* amorphous indium gallium zinc oxide with an atomic ratio of In:Ga:Zn = 3:2:1, Ga atom (bonded to 4 O; 3.84 Å from the defect) at an O vacancy (charge +2; the missing O was bonded to 4 In; nearest metals In at 2.4 Å, In at 2.6 Å, In at 2.6 Å, In at 2.7 Å and Ga at 3.8 Å): DFT (r2SCAN) (remark: such values missed their lab check; a learned potential made the glass) ⁷¹Ga quadrupole coupling C_Q (eQV_zz/h) -13.6 MHz, EFG asymmetry parameter η 0.52
* amorphous indium gallium zinc oxide with an atomic ratio of In:Ga:Zn = 5:1:3, Zn atom (bonded to 5 O; 3.84 Å from the defect) at an O vacancy (charge 0; the missing O was bonded to 3 In; nearest metals In at 2.0 Å, Zn at 2.2 Å, In at 2.4 Å, In at 2.5 Å and In at 2.9 Å): DFT (r2SCAN) (remark: not checked against measurements; a learned potential made the glass; the structure isn't a minimum in HSE06; it may ionize in a larger cell; with the core hole its sign may differ) initial-state Zn 1s binding energy relative to the average for zinc in the defect-free film -0.02 eV, initial-state Zn 1s core-level binding energy shift relative to the same atom in the defect-free structure -0.01 eV
* adsorbate-free Ru (0001) facet, C atom (in C9H9O3Ru; bonded to 3 C and Ru) of the adsorbed product of the step Ru(dmbd)(CO)3 → C9H9O3Ru* + H* (Ru(dmbd)(CO)3 dissociates at a C-H bond of one of the diene's methyls; dmbd = 2,3-dimethylbutadiene), adsorbate coverage of 0.99 per nm²: r2SCAN on r2SCAN+rVV10 geometries (remark: the product may have lower forms) atoms-in-molecules (AIM) charge on C in the ground state -0.17 e, Bader atomic charge q(C) in the core-hole final state, hole charge counted -1.17 e, core-hole-induced increase in the adsorbate's Bader electron count (overestimates CT) 0.79
* amorphous oxide of Ga and Zn in the atomic ratio 1:1, O atom (bonded to 1 Ga and 2 Zn; 2.71 Å from the defect) at an O vacancy (charge +2; the missing O was bonded to 2 Ga and 1 Zn; nearest metals Ga at 1.9 Å, Ga at 2.0 Å, Zn at 2.2 Å, Zn at 3.1 Å and Ga at 3.2 Å): LAK on r2SCAN geometries (remark: such values missed their lab check; a learned potential made the glass) ¹⁷O quadrupole coupling C_Q (eQV_zz/h) 4.39 MHz
* gaseous YCl2(OtBu): PBE0-D3(BJ) dipole moment of the molecule, μ 3.53 D, HOMO level -8.22 eV, calculated E_LUMO − E_HOMO 5.98 eV, ZPVE 333.8 kJ/mol, S° at T = 298 K 474 J/(mol K), strongest infrared absorption peak, harmonic wavenumber 1057 cm-1
* BH2N(C(CH3)(NCH3))(CH3) adsorbed on Rh(111): rev-vdW-DF2 (remark: this method missed its lab check) adsorption energy E_ads (negative = bound) -2.81 eV, formation energy with BH3(g), NH3(g), CH4(g) and H2(g) as reference species 0.28 eV
* gaseous CrO2F2⁻, doublet, anion of: difluorodioxochromium: ωB97X-D3(BJ) distance from the chromium centre to a ligand oxygen atom 1.578 Å, distance from the chromium centre to a ligand fluorine atom 1.800 Å, F–Cr–F angle 98 °, F–Cr–O interatomic angle 110 °, O–Cr–O angle 117 °
* a-HfO2 slab with 6.7 surface OH per nm², reaction O-H* + HfI4 → O-HfI3* + HI at a full inhibitor layer of trimethoxy(propyl)silane (bound by Si(nPr)(OMe)3 + H* → SiC5H13O2* + CH4O; 2.5 per nm²), simulation cell cross-section 1.19 nm²: r2SCAN+rVV10 (remark: an unconfirmed saddle; one patch of a glass that a learned potential made) reacting H–I bond distance at the saddle point 1.79 Å, reacting Hf–O bond distance at the saddle point 1.96 Å, reacting O–H bond distance at the saddle point 1.53 Å, reacting Hf–I bond distance at the saddle point 3.85 Å
* aqueous-phase conversion of H2SO4 and Sn(OH)3(OSn(OH)3) to Sn(OH)3(OS(O)2(OH)) and Sn(OH)4, non-ionized species at 1 mol·L⁻¹ in pure water, solvent not modeled explicitly: DLPNO-CCSD(T)/CBS//B3LYP-D4 plus ωB97M-V/SMD solvation (remark: checked against only a few measurements) ΔG_rxn at 25 °C -19.0 kJ/mol
* Lu-doped rocksalt GaN with 33.3% of the cation sites substituted, stress-free, Ga32Lu16N48 SQS supercell, one configuration: r2SCAN+rVV10 effective number of nearest neighbors of Ga 4.7, mean Ga bond length 2.080 Å, effective number of nearest neighbors of Lu 5.8, mean Lu bond length 2.295 Å, effective number of nearest neighbors of N 4.8, mean N bond length 2.139 Å
* a-InGaZnO4 obtained at a quenching rate of 270 K ps⁻¹, O atom (neighbours Ga at 1.81 Å (which has 3 O), Zn at 2.00 Å (4 O), In at 2.07 Å (6 O); 2.91 Å from the defect) at interstitial H (charge -1; as H on metal; nearest metals Ga at 1.6 Å, Zn at 3.0 Å, In at 3.0 Å, Zn at 3.1 Å and Ga at 3.2 Å): r2SCAN ΔSCF (remark: not checked against measurements; a learned potential made the glass; usually not the lowest form at this charge; includes a lasting rearrangement of the glass; without the cell's charged background, about 0.2 eV higher per unit of positive charge) ΔE_B(O 1s) with respect to the pristine-film O average -0.15 eV
* O vacancy near the interface of amorphous Al2O3 on bixbyite In2O3(001), 0.1 Å into the amorphous Al2O3 from interface 1, total charge +2, reaction: H in the O vacancy + H on a nearby anion → the vacancy + H2: DFT (r2SCAN) (remark: one path at one site in one model; an end point may not be fully relaxed; may include a change elsewhere in the stack; more than one step, with one saddle converged; the reactants have a lower arrangement; not checked against measurements) ΔE‡ (forward) 0.10 eV
* clean Si(100)-p(2×2) with buckled dimers, Co atom (bonded to 3 C and N, and to Si of the surface) of intact adsorbed Co(CO)3(NO), adsorbate coverage of 0.85 per nm²: HSE06 ΔSCF on r2SCAN+rVV10 geometries (remark: not checked against measurements; less sure for a transition metal in a compound) ΔE_b(Co 2p3/2) relative to the Co site with bonds to N and 3 C in an isolated Co(CO)3(NO) molecule -2.22 eV
* initially clean wurtzite ZnO(10-10) surface after adsorption of 6.0 HF molecules per nm², 1.34 nm^2 surface supercell: RPBE//r2SCAN+rVV10 (remark: a rebuilt layer, which a real surface needn't reach) change in vacuum level on surface modification, aligned to the potential in the slab interior 0.85 eV
* dissociative electron capture by gaseous GeBr2 to give GeBr⁻ and atomic bromine: PBE0-D3(BJ)//ωB97X-D3(BJ) (remark: not checked against measurements) thermochemical threshold E_th(0 K) 2.06 eV
* the reaction SiCl* → Cl* + Si* on Si-terminated NiSi2(111): harmonic transition-state theory on rev-vdW-DF2 (remark: this method missed its lab check on barriers; the barrier may be too low, as DFT didn't follow the whole path) lg(k_fwd/s⁻¹) at 200 °C 9.0, lg(k_fwd/s⁻¹) at 300 °C 9.6, lg(k_fwd/s⁻¹) at 400 °C 10.1, log10(k_rev/s⁻¹) at 300 °C, per site at unit coverages 5.1
* Pca2₁ ZrO2 with 3.12% Ce on the cation sites, fully relaxed at zero stress, one Zr31CeO64 special quasirandom structure, uniform switching path that exchanges the polar and spacer layers: DFT (LDA) (remark: not checked against measurements) ferroelectric switching barrier 32.5 meV per formula unit, energy offset of the reversed-polarization state from the starting state, without dopant migration -0.1 meV per formula unit, c-axis spontaneous polarization, half the polarization change on switching 54.9 μC cm⁻²
* product complex of the gas-phase reaction Ru(EtCp)(dmpd) + SiH(NH2)3 → RuH(dmpd) + Si(NH2)3(cyclo[C(CH2CH3)CHCHCHCH]), singlet; second reactant: a molecular model of a hydride on nitride; surface modeled: silicon nitride; dmpd: 2,4-dimethylpentadienyl: ωB97X-D3(BJ) S_rel (298 K, 1 bar, separated reactants as zero) -213.9 J/(mol K), r(Ru–N) for the extra bond linking the two reactants 2.17 Å, Mayer bond order for the additional inter-reactant Ru-N bond 0.42, Hirshfeld charge of the first reactant fragment -0.13 e
* aluminium in Fm-3m, Mg_Al–Vac_Al center, in the lowest-energy configuration along its migration path: DFT-PBEsol (remark: a rival form or path lies close; this method missed its lab check) relaxation volume 0.3 Å^3
* Cl substituting for Si at the Σ9 (221)[1-10] symmetric tilt grain boundary in fluorite CoSi2, solute coverage 2.36 atoms/nm²: DFT (r2SCAN) nearest-neighbor Cl-Co distance (shortest) 2.21 Å, nearest-neighbor Cl-Si distance (shortest) 2.28 Å, Bader charge on the chlorine solute -0.69 e, dilation normal to the GB plane relative to the clean GB 0.15 Å
* ZrO2 in the polar orthorhombic Pca2_1 structure doped with Ge at 3.12% of cation sites and containing uncompensated O vacancies at 1.56% of O sites, fully relaxed, one Zr31GeO63 SQS, uniform shift-across (SA) switching path through Pbcm, O passing through the cation planes: r2SCAN+rVV10 mean displacement of the anion sublattice relative to the cation sublattice 0.722 Å, mean effective charge of an anion over its switching displacement -2.04 e
* a-SiO2 slab with 4.1 surface OH per nm², reaction O-[C3H9Si]* + Ru(EtCp)2 → O-Ru(EtCp)* + [C3H9Si]EtCp (Ru(EtCp)2 = bis(ethylcyclopentadienyl)ruthenium) at a full inhibitor layer of hexamethyldisilazane (bound by SiMe3(NHSiMe3) + H* → SiC3H9* + SiC3H11N; 2.8 per nm²), less one molecule per cell,, 1.45 nm² surface unit cell, gas-phase pressure of 10 Pa: transition-state theory on rev-vdW-DF2//r2SCAN+rVV10 (remark: not checked against measurements; a higher saddle may lie on the way; from a constrained structure, not a true saddle; one patch of a glass that a learned potential made; the separated products may be too high; the slab has a lower form; with estimated vibrations) log10 of the net turnover frequency in s⁻¹ at 150 °C, neglecting competing reactions -42.3, log10 of the net turnover frequency in s⁻¹ at 250 °C, neglecting competing reactions -34.8, log10 of the net turnover frequency in s⁻¹ at 350 °C, neglecting competing reactions -29.7
* Mg-doped wurtzite ZnO with Mg on 16.7% of cation sites, (0001) growth plane, -2% biaxial strain, disorder represented by a single quasi-random Zn40Mg8O48 supercell: DFT-PBEsol (remark: not checked against measurements) thickness-extensional coupling factor squared, k_t² 5.2 %
* model ruthenium native oxide, disordered RuO2 on Ru(0001), OH density 3.8 per nm², reaction Ru(tmm)(CO)3 → Ru(CO)3* + tmm* (Ru(tmm)(CO)3 = tricarbonyl(trimethylenemethane)ruthenium), simulation cell cross-section 1.57 nm²: optB88-vdW//r2SCAN+rVV10 (remark: not checked against measurements; its electronic state is in doubt; one patch of a glass that a learned potential made) reaction energy before product desorption, relative to the separated reactants -0.41 eV
* a-Al2O3 slab with 7.2 surface OH per nm², reaction O-H* + WCl5 → O-WCl4* + HCl, 1.11 nm² surface unit cell, gas-phase pressure of 10 Pa: transition-state theory on rev-vdW-DF2//r2SCAN+rVV10 (remark: this method missed its lab check on sticking probabilities; a lower path may exist; one patch of a glass that a learned potential made; the slab has a lower form; with estimated vibrations) log10 of the reverse rate constant in s⁻¹ at 250 °C 6.2, base-10 logarithm of the reactive sticking coefficient, 250 °C 0.0
* amorphous In2O3 (a-In2O3), O atom (bonded to 4 In; 2.87 Å from the defect) at an O vacancy holding one H (charge +1; as H on metal; the missing O was bonded to 3 In; nearest metals In at 1.6 Å, In at 2.2 Å, In at 2.4 Å, In at 3.1 Å and In at 3.8 Å): DFT (r2SCAN) (remark: not checked against measurements; a learned potential made the glass; includes a lasting rearrangement of the glass; without the cell's charged background, about 0.2 eV higher per unit of positive charge; with the core hole its sign may differ) initial-state O 1s binding energy relative to the average for oxygen in the defect-free film 0.45 eV, initial-state O 1s core-level binding energy shift relative to the same atom in the defect-free structure -0.12 eV
* gaseous S2F2, name: disulfur difluoride: binary-encounter-Bethe (BEB) theory on Hartree-Fock orbitals with an ωB97M-V threshold (remark: not checked against measurements) rate coefficient for ionization by electron impact (Maxwell–Boltzmann distribution, k_BT_e = 2 eV) 1.1e-16 m³/s, rate coefficient for ionization by electron impact (Maxwell–Boltzmann distribution, k_BT_e = 3 eV) 1e-15 m³/s, rate coefficient for ionization by electron impact (Maxwell–Boltzmann distribution, k_BT_e = 5 eV) 7.4e-15 m³/s, rate coefficient for ionization by electron impact (Maxwell–Boltzmann distribution, k_BT_e = 10 eV) 4.3e-14 m³/s
* bare Pt(111), one impact of a neutral 6.8 eV Xe atom, incident at 45° from the normal, on a line that passes 0.92 Å from Pt at the top and 1.05 Å from Pt at the top, slab at 0 K, depths below the host's highest atom, negative above it: r2SCAN molecular dynamics (remark: one trajectory, not a mean) projectile kinetic energy at 123.1 fs 2.40 eV, projectile kinetic energy at 140.4 fs 2.60 eV, projectile kinetic energy at 199.7 fs 3.45 eV, projectile kinetic energy at 228.5 fs 3.49 eV, projectile kinetic energy at 257.2 fs 3.46 eV, projectile kinetic energy at 315.1 fs 3.40 eV
* rutile tin(IV) oxide, Sc_Sn, charge -1, atom: O with 2 Sn at 2.02 to 2.04 Å and 1 Sc at 2.10 Å, 2.1 Å from the defect: DFT (r2SCAN) QTAIM atomic charge of O in the ground state -1.31 e, change in O Bader charge relative to the perfect crystal -0.02 e
* a free-standing (111) film of 5 cation layers cut from monoclinic (P21/c) ZrO2, with 2 H2O taken up on each face per 49 Å² cell: r2SCAN+rVV10 (remark: not checked against measurements) surface stress f along the 7.33 Å cell axis (f > 0 for tension) 3.91 N/m, surface stress f_⊥ (perpendicular to the 7.33 Å cell edge, positive for tension) 0.46 N/m, absolute off-diagonal component of the surface stress tensor, with one axis along the 7.33 Å cell edge 0.79 N/m
* process e⁻ + ScH2(NH2) → ScH2⁻ + NH2 (DEA, gas phase): CCSD(T)//ωB97X-D3(BJ) (remark: not checked against measurements) thermochemical threshold E_th(0 K) 3.73 eV
* aqueous cleavage of the P-O bond of PO(OH)2-OSi(OH)3 (a cluster model of phosphosilicate glass) by HF with H3O⁺, with 3 extra water molecules treated explicitly, 1 mol L⁻¹ preassembled etchant, via an associative pathway: PBE0-D3(BJ)/SMD//B3LYP-D4 (remark: this method missed its lab check) largest free energy barrier at 25 °C measured from the reactants or any preceding minimum 95.8 kJ/mol, log10 of the reaction rate per bond in 1/s from the Eyring equation at 25 °C with the preassociated etchant complex at 1 M -4.0